| Crystal | Symmetry | Method | Density [g/cm³] | Energy above competing phases [meV/atom] | Cohesive energy [eV/atom] | measured |
|---|---|---|---|---|---|---|
| tetragonal SnO (tin monoxide) | I4₁/a, No. 88 | PBE | 5.05 | 8 | 4.40 | SnO (P4/nmm): cohesive energy = 833 kJ/mol (heats of formation); SnO (tetragonal, P4/nmm): density = 6.446 g/cm³ (273 K) |